Calculated properties

Q: What does harmonic transition-state theory on optB88-vdW//rev-vdW-DF2 give for the reaction (CH3)3CNH2* → CH3C(CH2)(CH3)NH2* + H* on Ru(0001) precovered with 1.9 chd per nm² (1.59 nm² cell, chd: 1,3-cyclohexadiene) (remark: the same calculation in rev-vdW-DF2 missed its lab check on clean surfaces' barriers; any barrier to entering the layer is left out; may be too fast, as any rise to the separated fragments isn't counted)?
A: The log10 of the reaction probability per collision from the gas (300 °C, if the layer doesn't block it) is -0.3.

Task: estimate the HSE06 ΔSCF on r2SCAN+rVV10 geometries result for a Cl atom (bonded to Ti; Cl-Ti 2.19 Å) of intact adsorbed TiCl4 on HfO$_{2}$ (amorphous, 6.7 surface F per nm²) (coverage 0.84 per nm²) (remark: not checked against measurements; one small patch, and a learned potential made the glass; the surface is metastable, as it has a lower form; a bond of the surface opens).
Answer: core-level Cl 2p3/2 binding-energy shift (relative to Cl bonded to Ti in gaseous TiCl4) -1.89 eV

Task: estimate the HISS result for N_O near the Al$_{2}$O$_{3}$/Al$_{0.25}$Ga$_{0.75}$N(0001) interface (1.0 Å into the amorphous Al2O3 from interface 1, the Ga face, (0001), of Al0.25Ga0.75N against Al2O3, at a site bonded to 2 Al + 1 Ga) (remark: one site in one model; includes a wider rearrangement of the stack; not converged with the cell's size; the same calculation in HSE06 missed its lab check).
Answer: effective correlation energy U (charge +1) -0.82 eV

Task: estimate the DD-r2SCAN result for C on O's site next to C on O's site in HfZrO4 (Pc) (an ordered alloy, in its lowest form at each charge) (remark: its two charges lie on unlike sites or axes; not checked against measurements).
Answer: transition level above valence band (0/-2) 4.46 eV, pressure coefficient of the transition level's height above the valence band (0/-2) -1 meV/GPa and pressure coefficient of the transition level's depth below the conduction band (0/-2) 14 meV/GPa

Q: What does r2SCAN on HSE06 geometries give for the Vac$_{\mathrm{Mg}}$–F$_{\mathrm{O}}$ pair in MgO (charge 0, spin 1/2, about C4v symmetry, nucleus: Mg with 6 O at 2.01 to 2.23 Å, 2.23 Å from the atom with the most spin) (remark: HSE06, which gave the structure, may spread the hole too far)?
A: The quadrupole coupling eQVzz/h of ²⁵Mg is 4.16 MHz and the net spin on the atom (in its Voronoi cell) is 0.005 electrons.

Task: estimate the LAK on r2SCAN geometries result for an O atom (bonded to 3 In and 1 Zn; 2.97 Å from the defect) at an O vacancy with one H 4.0 Å away (charge -1; as H on metal; the missing O was bonded to 2 In and 2 Zn; the metals nearest to the vacant site are Ga at 1.6 Å, In at 1.6 Å, Zn at 2.1 Å, Ga at 3.2 Å and Zn at 3.4 Å) in amorphous 3:1:1 indium-gallium-zinc oxide (remark: such values missed their lab check; a learned potential made the glass; it may ionize in a larger cell; metals trap two of the electrons, and in HSE06 such forms are almost never as stable as charge +1).
Answer: quadrupole coupling C_Q of ¹⁷O 2.63 MHz

Q: What does RPBE//r2SCAN+rVV10 give for the reaction GeCl3* + H* → GeCl2* + HCl(g) (elimination from an adsorbed fragment; the group's Cl leaves with the other site's H) at neighbouring atoms of two dimers in one row (Ge-GeCl3 and Ge-H) on otherwise H-covered Si(001)-2×1 (2.36 nm² cell) (remark: not checked against measurements; the path's product lies well above the lowest)?
A: The reaction energy (to the separated products) is 1.73 eV, the reaction energy (to the adsorbed products, before desorption) is 1.93 eV and the desorption energy of the gaseous product is -0.19 eV.

Q: What does r2SCAN give for an O atom (neighbours In at 2.16 Å (which has 5 O), In at 2.16 Å (6 O), In at 2.22 Å (5 O), In at 2.41 Å (6 O); 2.7 Å from the defect) at interstitial H (charge -1; as H on metal; nearest metals In at 1.9 Å, In at 1.9 Å, In at 2.5 Å, In at 3.1 Å and In at 3.4 Å) in amorphous indium zinc oxide with an atomic In:Zn ratio of 2:1 (remark: not checked against measurements; a learned potential made the glass; the structure isn't a minimum in HSE06; usually not the lowest form at this charge; includes a lasting rearrangement of the glass; without the cell's charged background, about 0.2 eV higher per unit of positive charge; with the core hole its sign may differ)?
A: The initial-state O 1s binding-energy shift (relative to its element's mean in the defect-free film) is -0.48 eV and the initial-state O 1s binding-energy shift (relative to the same atom without the defect) is -0.28 eV.

Task: estimate the HSE06 on r2SCAN+rVV10 geometries result for wurtzite Al0.75Sc0.25N with Ca on 8.33% of the cation sites and Ti on 8.33% of the cation sites (stress-free, one quasi-random Al28Sc12Ti4Ca4N48 cell, lowest unconstrained path found for polarization reversal in 48 formula units) (remark: not checked against measurements).
Answer: switching barrier 58.5 meV per formula unit

Q: What does HSE06 on r2SCAN+rVV10 geometries give for antipolar o-Hf$_{0.5}$Zr$_{0.5}$O$_{2}$ (Pbca) (clamped to the polar phase's (101) plane at -1% biaxial strain, in its own lowest orientation, one quasi-random Hf16Zr16O64 cell) (remark: not checked against measurements)?
A: The energy relative to the polar Pca21 film is -15.6 meV per formula unit.

Q: What does LDA give for wurtzite Al0.75Sc0.25N with Si on 6.25% of the cation sites and compensating vacancies on 2.08% of the cation sites ((0001) film at -2% biaxial strain, one quasi-random Al32Sc12Si3N48 cell, uniform polarization reversal through the layered hexagonal structure) (remark: the same calculation in r2SCAN+rVV10 missed its lab check; real films switch at far lower fields)?
A: The intrinsic coercive field from the path's steepest slope (forward) is 32.4 MV/cm and the intrinsic coercive field from the path's steepest slope (backward) is 33.7 MV/cm.

Task: estimate the ωB97M(2) with measured sublimation enthalpies and rev-vdW-DF2's formation energy of the solid result for the reaction 3 Ni(tmeda)Cl2(g) + 7 AlI3(g) → Ni3Al(s) + 6 AlClI2(g) + 3 tmeda(g) + 9/2 I2(g) (tmeda: tetramethylethylenediamine) (remark: the same calculation in ωB97M-V missed its lab check).
Answer: reaction enthalpy at 298 K 5.93 eV